Computed values

rev-vdW-DF2 predicts that an ordered monolayer of the carboxylic acid C7H5F9O2 (R-COOH → RCOO* + ½ H2, R = 1H,1H,2H,2H-perfluorohexyl) on bare Al(111) (remark: not checked against measurements; a thicker slab binds a little more weakly; a small difference, which magnifies errors) has a differential reaction energy per molecule from 2.42 to 2.90 molecules/nm² (negative = favorable) of -2.2 eV and a differential reaction energy per molecule from 2.90 to 3.63 molecules/nm² (negative = favorable) of -2.4 eV.

rev-vdW-DF2 predicts that an ordered monolayer of the phosphonic acid C4H11O3P (R-PO(OH)2 → RPO3H* + ½ H2, R = butyl) on clean Cu(110) (remark: not checked against measurements; a thicker slab binds a little more weakly; a small difference, which magnifies errors) has a differential reaction energy per molecule from 3.19 to 3.72 molecules/nm² (negative = favorable) of -2.7 eV and a differential reaction energy per molecule from 3.72 to 4.46 molecules/nm² (negative = favorable) of -2.3 eV.